Computed values

Task: estimate the PBEsol ΔSCF on r²SCAN+rVV10 geometries result for a C atom (bonded to 3 C) of intact adsorbed Sc(MeCp)3 on α-cristobalite SiO2(101) with 4.9 single silanols per nm² (coverage 0.61 per nm²) (remark: not checked against measurements; partly dissociated, with a bond stretched by over 18%).
Answer: core-level C 1s binding-energy shift (relative to C bonded to 3 C and Sc in gaseous Sc(MeCp)3) -1.07 eV